We ran optB86b-vdW on an antiparallel bilayer of PtS2 on GaS sliding from AbbA BaC to AbbA CbA stacking (sites lettered from the bottom, anions in capitals, strained to a common lattice) (remark: not checked against measurements) and found that its peak interlayer shear stress (out of AbbA CbA stacking) is 464 MPa.

When a bilayer of WSiGeN4 (N-Si-N-W-N-Ge-N from the bottom) sliding from AbBcBbA BcCaCcB to AbBcBbA CaAbAaC stacking (sites lettered from the bottom, anions in capitals) is calculated with DFT (LDA) (remark: not checked against measurements), the peak interlayer shear stress (out of AbBcBbA CaAbAaC stacking) is 586 MPa.

We ran DFT (LDA) on a parallel MgBr$_{2}$-on-ZrSe$_{2}$ bilayer undergoing a sliding-induced stacking transition from AbC AbC to AbC BcA (sites lettered from the bottom, anions in capitals, strained to a common lattice) (remark: not checked against measurements) and found that its peak interlayer shear stress out of AbC AbC stacking is 353 MPa.

We ran r2SCAN+rVV10 on a bilayer of H-MoSTe (S-Mo-Te from the bottom) on H-MoSTe (Te-Mo-S from the bottom) sliding from AbA BaB to AbA CbC stacking (sites lettered from the bottom, anions in capitals) (remark: not checked against measurements) and found that its peak interlayer shear stress (out of AbA CbC stacking) is 491 MPa.